Simulation summary

Crystal; Case; Functional; Remark; Calculated harmonic O-H stretch frequency [cm-1]; O-H bond length [Å]; H Bader charge [e]
interstitial H in a-InGaZnO₄ cooled at a rate of 270 K ps⁻¹; total charge -1, hydroxyl O with neighbours Ga (1.94 Å) and Zn (2.05 Å), 2.45 Å between H and the next O; r2SCAN meta-GGA; "a learned potential made the glass; this method's wavenumbers just missed their lab check"; 3734; 0.967; 0.58
hydrogen interstitial defect in amorphous In-Ga-Zn oxide of metal composition In:Ga:Zn = 3:1:2; charge state q = -1, hydroxyl with r(O–In) = 2.14, 2.17 Å and r(H···O) = 1.7 Å to the next O; r2SCAN meta-GGA; "a learned potential made the glass; this method's wavenumbers just missed their lab check"; 3136; 0.992; 0.61